{"formula": "amorphous InGaZnO4", "case": "O atom (bonded to 2 In and 2 Zn; 2.55 Å from the defect) at an O vacancy (charge +2; the missing O was bonded to 3 In and 1 Zn; nearest metals In at 2.2 Å, Zn at 2.3 Å, In at 2.4 Å, In at 2.6 Å and Ga at 3.1 Å)", "xc": "LAK on r²SCAN geometries", "remark": "such values missed their lab check; a learned potential made the glass", "quadrupole coupling C_Q of ¹⁷O [MHz]": 1.74}